First-principles data

[DFT (r2SCAN)] HgGaAlGeAs4 in P-421m: mean atomic volume = 24.0 Å³ per atom